Simulation summary

DFT-PBE run on Na8S3O [Pm-3m, No. 221] finished: static k value = 8.7